DFT results

Copper-site palladium in L12 Au3Cu (1 in 8) was studied in PET-OMat-S (machine-learned potential), where its ΔE_sub equals -0.17 eV.
Within r²SCAN, tantalum-site hafnium in tetragonal TaRuPd2 [P4/mmm, no. 123] (1 in 8) is found to have a ΔE_sub of -0.94 eV.
Aluminum-site zinc in cubic Sc6Al2CO [Fm-3m, no. 225] (1 in 8) was studied in PET-OMat-S (machine-learned potential), where its ΔE_sub equals 0.41 eV.
Within PET-OMat-S (machine-learned potential), Sb substituting for Sn (3-fold site) in Sn2Ge2STe3 [R3m] (1 in 8) is found to have a ΔE_sub of 0.79 eV.
Tin-site yttrium in tetragonal tin(II) oxide (1 in 16) was studied in vdW-DF3-opt1 (remark: doubtful: it includes the strain energy of another functional's geometry), where its ΔE_sub equals -3.23 eV.
Within HSE, Hf substituting for Y in MgY2Ni9 [C2/m] (1 in 6) (remark: doubtful) is found to have a ΔE_sub of -0.43 eV.
Within GGA-PBEsol, boron-site selenium in B27-titanium monoboride (1 in 16) is found to have a ΔE_sub of 1.09 eV.
Within r²SCAN, silicon-site phosphorus (site 1 of 9) in monoclinic ordered Sn0.0625Ge0.375Si0.5625 [Pm, no. 6] (1 in 18) is found to have a ΔE_sub of 0.38 eV.
Within r²SCAN, In substituting for Mg (site 1 of 2) in beta-MgMoO4 [C2/m] (1 in 4) is found to have a ΔE_sub of 4.47 eV.
Al substituting for In in U2Ni2In [P4/mbm] (1 in 6) was studied in BEEF-vdW (remark: doubtful: it includes the strain energy of another functional's geometry), where its ΔE_sub equals -0.42 eV.
Indium-site tin in rhombohedral Ca3Pt8In [R3m, no. 160] (1 in 4) was studied in r²SCAN, where its ΔE_sub equals 0.59 eV.
Boron-site aluminum in tetragonal sodium tetrahydridoborate [P42/nmc, no. 137] (1 in 8) was studied in AM05 (remark: doubtful: it includes the strain energy of another functional's geometry), where its ΔE_sub equals 1.71 eV.
Pt substituting for Co in Zr5CoPb3 [P63/mcm] (1 in 4) was studied in r²SCAN (remark: doubtful: a missing or small moment may come from starting with too little spin, or none), where its ΔE_sub equals -1.52 eV.
Co substituting for Mn in VMoMn4 [F-43m] (1 in 16) was studied in PET-OMat-S (machine-learned potential), where its ΔE_sub equals 0.12 eV.
Within r²SCAN+D3(BJ), sulfur-site antimony (site 5 of 6) in anorpiment (arsenious sulfide) [P-1, no. 2] (1 in 24) is found to have a ΔE_sub of 1.48 eV.
F substituting for O (site 1 of 3) in RuO2 [C2/m] (1 in 24) was studied in r²SCAN, where its ΔE_sub equals -0.55 eV.
Magnesium-site iridium (site 1 of 2) in trigonal Mg2SiO4 (dimagnesium silicate) [P-3m1, no. 164] (1 in 12) was studied in LDA (remark: doubtful: it includes the strain energy of another functional's geometry), where its ΔE_sub equals 8.54 eV.
Pb substituting for Rh in CuRhSiS4 [Imma] (1 in 4) was studied in r²SCAN (remark: doubtful), where its ΔE_sub equals 2.89 eV.
Within r²SCAN, sulfur-site phosphorus (4-fold site) in orthorhombic Pb2CdS3 [Imm2, no. 44] (1 in 15) is found to have a ΔE_sub of 2.33 eV.
Within HSE, indium-site scandium (site 2 of 3) in monoclinic ordered In0.5Ga0.5N [Pm, no. 6] (1 in 6) is found to have a ΔE_sub of -3.60 eV.
Cobalt-site iron in rhombohedral MoRuCoAl9 [R3, no. 146] (1 in 4) was studied in HSE (remark: doubtful: the cells may be in different spin or electronic states, so their differences needn't come from the stated change), where its ΔE_sub equals -0.25 eV.
Within r²SCAN+rVV10, cobalt-site copper (site 1 of 2) in orthorhombic Mn4RuCo3 [Pmmm, no. 47] (1 in 12) is found to have a ΔE_sub of 0.21 eV.
Within TM, indium-site cadmium (site 2 of 3) in tetragonal ordered In0.5Ga0.25Al0.25Sb [P-4m2, no. 115] (1 in 8) (remark: doubtful: it includes the strain energy of another functional's geometry) is found to have a ΔE_sub of 0.57 eV.
Bromine-site sulfur (next to 3 Na and 3 Sn) in a sheet of NaSnBr3 (sodium tin tribromide) (1 in 12) was studied in HSE, where its ΔE_sub equals 1.98 eV.
Within LDA, tin-site aluminum (5-fold site) in orthorhombic Ba2Ag4InSn3 [C222, no. 21] (1 in 9) (remark: doubtful: it includes the strain energy of another functional's geometry) is found to have a ΔE_sub of 0.30 eV.
Tellurium-site antimony (site 3 of 4) in trigonal NbMo2Se2Te4 [P3m1, no. 156] (1 in 16) was studied in r²SCAN (remark: doubtful: it includes the strain energy of another functional's geometry), where its ΔE_sub equals 1.26 eV.
Within optPBE-vdW, tellurium-site iodine (site 1 of 2) in trigonal ordered ZnS0.5Se0.25Te0.25 [P3m1, no. 156] (1 in 8) (remark: doubtful: it includes the strain energy of another functional's geometry) is found to have a ΔE_sub of 0.48 eV.
Within SOGGA, gallium-site tin (site 6 of 6) in monoclinic Ga3PAsSb [Pm, no. 6] (1 in 12) (remark: doubtful) is found to have a ΔE_sub of 1.07 eV.
Within r²SCAN+rVV10, C substituting for N in Ca2Fe2Ge2N [C2/m] (1 in 4) (remark: doubtful: it includes the strain energy of another functional's geometry) is found to have a ΔE_sub of 1.36 eV.
Within r²SCAN+SOC, Li substituting for Mg in Mg2PdBi [P4/mmm] (1 in 16) (remark: doubtful: it includes the strain energy of another functional's geometry) is found to have a ΔE_sub of -0.07 eV.
Carbon-site phosphorus in tetragonal YbNi2B2C (ytterbium nickel borocarbide) [I4/mmm, no. 139] (1 in 5) was studied in HSE, where its ΔE_sub equals 0.64 eV.
Within HSE, Pt substituting for Cu in AgCu2O4 [C2/c] (1 in 8) is found to have a ΔE_sub of -0.43 eV.